DFT results

* amorphous SiO2 with 4.1 Si-CH3 per nm², surface C atom (bonded to 3 H, and to C of the adsorbate; 1.6 Å above the adsorbate-free surface's top heavy atom) beside reacted EtCOOH (turned into C4H9O2 (with CH3 from the slab, on Si)), coverage 0.69 per nm²: PBEsol ΔSCF on r²SCAN+rVV10 geometries (remark: its lab check passed, but had no case like this; one small patch, and a learned potential made the glass; other products may be lower) core-level C 1s binding energy (from the vacuum level of the adsorbate-free surface, calibrated to one measured line) 289.90 eV